Computed values

PdCo3 (space group R-3m), -2.25% biaxial strain in the (0001) plane, other dimensions held by PBEsol => magnetic moment per atom 1.33 Bohr magnetons per atom
Ca6Y2Cr4O15 (space group C2) by PBE+U => magnetic moment per atom 0.00 Bohr magnetons per atom